Calculated properties

orthorhombic TiVO4 (space group Cmmm)
functional: r²SCAN
cell volume per atom: 10.1 Å3/atom

tetragonal Hf7Zr8WO32 (space group I-42m)
functional: r²SCAN
mass density: 8.32 g/cm³
decomposition energy (negative if stable): 63 meV per atom
atomisation energy per atom: 7.54 eV per atom